At the SevenNet-l3i5 (machine-learned potential) level, Sr2ZrPbO6 in P4/mmm shows an average volume per atom of 15.2 Å3/atom.